First-principles data

DFT-PBEsol gives Cs1 O2 Tl1 (R3̄m) an electron band mass of 0.28 mₑ.